Computed values

Task: estimate the r2SCAN meta-GGA result for MgNi4O6 (Cmcm, #63).
Answer: modulus of rigidity 79 GPa and Young's modulus 209 GPa

Task: estimate the r2SCAN+rVV10 result for interstitial H in CdZnTe2 (I-42d).
Answer: binding energy (BE) of one additional H atom -1.93 eV, excess volume of the cell with one added H atom over the pristine cell 16.6 Å³ and change in total cell magnetisation on addition of one hydrogen atom 1 μ_B

Task: estimate the r2SCAN meta-GGA result for P2Te2O9 (111) (Cc, #9).
Answer: surface energy γ 0.6 J/m2

Q: What does r2SCAN meta-GGA give for Hf3Cu4Si2 (P-62m, #189)?
A: The bulk modulus B is 160 GPa.

Task: estimate the r2SCAN meta-GGA result for Y4CuTe3 (Cmcm).
Answer: theoretical density 6.06 g cm⁻³, energy relative to competing phases 59 meV/atom, cohesive energy of the solid 4.60 eV/atom and density of states at the Fermi energy 0.48 per eV per atom

Task: estimate the GGA-PBEsol result for La3Ni3Zn (Cmcm, #63).
Answer: ΔE_f -0.3 eV/atom

Task: estimate the r2SCAN meta-GGA result for NdZn (211) (Pm-3m, #221) (remark: perhaps lowered by a distortion).
Answer: surface energy γ 1.0 J/m2

Q: What does r2SCAN+rVV10 give for CdAl4As4S (R3m, #160)?
A: The ΔE_f is -0.7 eV/atom.

Task: estimate the r2SCAN+D4 result for Zn8SbP7Se8S16 (Cm, #8).
Answer: bulk modulus B 32 GPa

Task: estimate the r2SCAN meta-GGA result for monoclinic indium germanate.
Answer: theoretical density 5.66 g cm⁻³, energy relative to competing phases -5 meV/atom and cohesive energy of the solid 4.79 eV/atom

Task: estimate the HSE06 hybrid DFT result for ZnGa2GeN4 (Pmn21).
Answer: net magnetic moment μ 0.0 μB per atom

Task: estimate the DD-RSH-CAM with spin-orbit coupling result for In3Al8BiP12 (P1).
Answer: calculated energy gap 0.8 eV

Task: estimate the r2SCAN+rVV10 result for CrOF (Pmmn).
Answer: E_exf 26.2 meV Å⁻² and non-dispersion part of the exfoliation energy 8.4 meV Å⁻²

Q: What does TASK give for La2GeS (R-3m, #166)?
A: The calculated energy gap is 0.0 eV.

Q: What does the study of adsorption in HSE06+D4 (starting from r2SCAN's structures) give for wurtz-stannite Cu2MgSiSe4 (010)?
A: The hydrogen adsorption energy E_ads at the HSE06-D4 level is 1.48 eV.

Task: estimate the vdW-DF3-opt2 result for Zr5As2Te4 (0001) (R-3m, #166).
Answer: surface energy γ 0.2 J/m2

Task: estimate the r2SCAN meta-GGA result for CoTh3Te2 (010) (Cmcm, #63) (remark: on the Th side of (010), next to Th).
Answer: r2SCAN activation energy for dissociation of adsorbed H2 0.03 eV and r2SCAN transition-state energy for H2 dissociation -0.07 eV

Q: What does r2SCAN meta-GGA give for BaNi2Si2 (Cmcm, #63)?
A: The ΔE_f is -0.6 eV/atom.

Task: estimate the r2SCAN, against HSE06's band edges result for interstitial S in coesite (SiO2) (C2/c).
Answer: donor energy level below the bottom of the conduction band 5.30 eV, E_A − E_V 5.02 eV and deepest defect level measured from the nearest band edge 2.68 eV

Task: estimate the HSE06+D3 result for AgCuIn2Te4 (I-4, #82).
Answer: volume 31 Å3/atom

Task: estimate the r2SCAN+rVV10 result for Cd4ZnTe5 (I-4m2).
Answer: modulus of rigidity 15 GPa and Young's modulus 41 GPa

Task: estimate the r2SCAN meta-GGA result for Mg16Zr16BN32 (P1, #1) (no spin).
Answer: ΔE_f -1.5 eV/atom

Task: estimate the r2SCAN meta-GGA result for ScMg2Rh3 (P-3m1, #164).
Answer: volume 15 Å3/atom

Task: estimate the r2SCAN+rVV10 result for TiNbTc2 (110) (Fm-3m, #225).
Answer: surface energy γ 3.2 J/m2

Q: What does r2SCAN+U give for lanthanum(III) molybdate (C2/c, #15)?
A: The ΔE_f is -2.6 eV/atom.
As measured, it has a formation enthalpy of -4324 kJ/mol (monoclinic).

Task: estimate the r2SCAN+U result for CuFe2V3O12 (P-1).
Answer: modulus of rigidity 34 GPa and Young's modulus 88 GPa

Task: estimate the r2SCAN meta-GGA result for ZrTi4N6 (Cmcm).
Answer: bulk modulus B 264 GPa

Task: estimate the r2SCAN meta-GGA result for Gd3Cu2ZnSb4 (I-42d).
Answer: modulus of rigidity 40 GPa and Young's modulus 102 GPa

Q: What does r2SCAN meta-GGA give for ThSi (Pnma)?
A: The theoretical density is 8.86 g cm⁻³, the energy relative to competing phases is -29 meV/atom, the cohesive energy of the solid is 6.02 eV/atom and the density of states at the Fermi energy is 0.55 per eV per atom.
Experimentally, it has a density of 9.03 g/cm³.

Q: What does r2SCAN+rVV10 give for α-aluminum?
A: The ΔE_f is 0.0 eV/atom.

Task: estimate the r2SCAN+rVV10 result for ZnRhB4C16N16 (C2/m).
Answer: bulk modulus B 22 GPa

Q: What does HSE06 hybrid DFT give for Ge2N3H (Cmc2_1, #36)?
A: The n-type Fermi surface complexity factor N_v*K* from HSE06 is 1, the HSE06 conduction-band effective mass in the light-mass direction is 0.30 m_0, the HSE06 electron effective mass along the heaviest direction is 0.34 m_0, the minimum vertical separation between the two lowest conduction bands near the CBM (HSE06) is 1.78 eV, the assured N_v*K* for electrons (HSE06) is 1 and the assured electron DOS mass m_de calculated with the HSE06 hybrid functional is 0.31 m_0.